Within PET-OMat-S (machine-learned potential), ThGa (No. 63) is found to have a shear modulus (VRH average) of 35.61 GPa, a polycrystalline Young's modulus (Hill) of 92.37 GPa, an isotropic Poisson ratio (VRH) of 0.297, a speed of sound (longitudinal, polycrystalline) of 3.569 km s⁻¹, a vt (polycrystal) of 1.918 km s⁻¹ and a Debye temperature from elastic constants of 215.6 K.